Calculated properties

| Formula | Space group | Case | Method | Remark | Result |
|---|---|---|---|---|---|
| pristine (100) surface of TiN | - | reaction Mo(NMe2)4 → C8H23MoN4* + H* (by C-H scission, on the surface's metal atoms; Mo(NMe2)4 = tetrakis(dimethylamido)molybdenum) at a full inhibitor layer of acetic acid (bound by AcOH → C2H3O2* + ½ H2; 5.6 per nm²), lateral cell area 1.78 nm², under 10 Pa of gas | transition-state theory on r2SCAN+rVV10 | not checked against measurements; from a constrained structure, not a true saddle; its electronic state is in doubt; with estimated vibrations | Arrhenius activation energy of the reaction from the adsorbed state at 250 °C 3.26 eV; log₁₀ of the Arrhenius prefactor for the surface reaction starting from the adsorbed state, in s⁻¹, at 250 °C 8.0; base-10 logarithm of the unimolecular rate constant from the adsorbed state in s⁻¹ at 250 °C -23.4 |
| monoclinic HfO2 | P21/c | Ca on Hf's site, charge -2, no free-carrier scattering, averaged over directions | HSE06 (partly with r2SCAN force constants) + T-matrix and Boltzmann transport | the same calculation in r2SCAN missed its lab check on dopants that give free carriers; the defect's scattering is probably a little low; the host's anharmonic force constants fit less well than usual | threshold defect concentration (10% decrease in lattice thermal conductivity κ_lat, 300 K) 8.4e+19 per cm³ |
| gaseous AlClI | - | name: chloroiodoaluminium | ωB97X-D3(BJ) | - | harmonic vibrational wavenumber (mode 1 of 3, in increasing order) 110 1/cm; harmonic vibrational wavenumber (mode 2 of 3, in increasing order) 348 1/cm; harmonic vibrational wavenumber (mode 3 of 3, in increasing order) 541 1/cm |
| clean tungsten (110) surface | - | reaction HfCl4 → HfCl3* + Cl* at a full inhibitor layer of trimethylamine (bound by NMe3 → C3H8N* + ½ H2; 3.4 per nm²), less one molecule per cell,, lateral cell area 1.48 nm², under 10 Pa of gas | transition-state theory on optB88-vdW//r2SCAN+rVV10 | not checked against measurements; the inhibitors move aside, over an unknown barrier; with estimated vibrations | log10(k_rev/s⁻¹) at 250 °C 12.8; log₁₀ of the forward reaction rate per surface site (s⁻¹) at 250 °C, back reaction ignored 4.1 |
| amorphous 3:1:1 indium-gallium-zinc oxide | - | O atom (bonded to 2 In and 1 Ga; 3.62 Å from the defect) at interstitial H (charge -1; as a hydroxyl; nearest metals Zn at 2.3 Å, Zn at 2.4 Å, Ga at 2.5 Å, Ga at 2.6 Å and In at 2.6 Å) | r²SCAN | such values missed their lab check; a learned potential made the glass; it may ionize in a larger cell; metals trap two of the electrons, and in HSE06 such forms are almost never as stable as charge +1 | C_Q(¹⁷O) 4.00 MHz; asymmetry parameter η of the electric field gradient tensor 0.50 |
| gaseous i-C3F7CN | - | name: heptafluoroisobutyronitrile | binary-encounter-Bethe (BEB) theory on Hartree-Fock orbitals with an ωB97M-V threshold | not checked against measurements | total EI cross section (200 eV) 11.6 Å²; total EI cross section (500 eV) 7.79 Å²; total EI cross section (1000 eV) 5.00 Å² |
| 180° DW on (10-10) in wurtzite-type Al0.917Y0.083N | - | inversion domain boundary of zigzag IDB* type, one randomly generated alloy arrangement with 216 sites | LDA on r2SCAN+rVV10 geometries | not checked against measurements | areal energy density of the domain wall 190 mJ/m²; mean areal energy barrier for flat-wall motion over one step 505 mJ/m² |
| polar o-ZrO2 with 3.12% of the cations replaced by Be and 1.56% of the O sites left vacant as compensation | - | σ = 0, single SQS configuration, Zr31BeO63 | HSE | not checked against measurements | unit-cell dimension a 5.267 Å; lattice parameter b 5.075 Å; c lattice parameter 5.076 Å |
| Hf(NEt2)4 adsorbed on Mo(110), with half a layer of O in threefold hollows (2×1) | - | coverage 0.55 per nm², intact | vdW-DF2 | at best metastable, as a reacted form is lower in r2SCAN+rVV10 | shortest adsorbate–surface Hf–O distance 2.41 Å |
| CH3N(C)CH2C adsorbed on CoAl(110) exposing both Al and Co atoms | - | - | RPBE//rev-vdW-DF2 | the same calculation in rev-vdW-DF2 missed its lab check | formation energy taking CH4(g), NH3(g) and H2(g) as reference states 5.36 eV |
| adsorbate-free Ge(001)-(2x1) | - | gain peak (mostly the Si-H stretch of SiH3 bonded to Si) in the infrared difference spectrum (after less before, reacting groups only, field normal to the surface, 20 cm-1 line width) of the step Si2H6(g) → Si2H5* + H* (at neighbouring atoms of two dimers in one row (bare Ge and bare Ge)), lateral cell size 2.6 nm² | r2SCAN+rVV10 | the product may have lower forms | band position (harmonic approximation) 2137 1/cm |
| alpha-tin(II) oxide | - | B-on-Sn substitution | DD-RSH-CAM | this method missed its lab check | maximum stable charge state 1 e; lowest stable defect charge state 0.00 e |
| reaction Al(CH3CH(CH2)CH3)2(CH2CHCH2)* → Al(CH3CH(CH2)CH3)(CH2CHCH2)* + CH3CH(CH2)CH3* on Al/Rh-terminated RhAl(110) | - | - | harmonic transition-state theory on RPBE//rev-vdW-DF2 | a bond is so stretched that an adsorbate may be little more than its pieces; no saddle was found on the path | log10 of the rate constant of the forward reaction in s⁻¹ at 200 °C 10.0; log10 of the rate constant of the forward reaction in s⁻¹ at 300 °C 10.7; log10 of the rate constant of the forward reaction in s⁻¹ at 400 °C 11.1 |
| hydroxylated hexagonal La2O3(0001), with 10.0 OH per nm² | - | inhibitor layer of aniline (bound by aniline + OH* → C6H6N* + H2O), 1.20 nm² cell, 0.8 molecules per nm² | r2SCAN+rVV10 | sensitive to the site; the slab has a lower form | mean interatomic distance of the N-La bonds to the surface 2.72 Å; mean interatomic distance of the C-La bonds to the surface 3.21 Å; average total Bader charge of the largest chemisorbed fragment of a molecule -0.76 e; dipole moment change per cell with respect to the uninhibited surface (positive end outward = positive) -0.24 e Å |
| He + Cs system (two neutral atoms in free space) | - | lowest state found, V(r)/(Z_1Z_2e²/4πε_0r) | scalar-relativistic r2SCAN | not checked against measurements | screening function of the repulsive pair potential at 0.35 Å 0.148; screening function of the repulsive pair potential at 0.4 Å 0.123; screening function of the repulsive pair potential at 0.45 Å 0.104; screening function of the repulsive pair potential at 0.5 Å 0.0889; screening function of the repulsive pair potential at 0.6 Å 0.0656; screening function of the repulsive pair potential at 0.7 Å 0.0483 |
| unimolecular decomposition C2F2⁻ → F⁻ + C2F in vacuum | - | parent molecule: difluoroacetylene | ωB97M-V//ωB97X-D3(BJ) | not checked against measurements | energy of dissociation at 0 K 2.57 eV |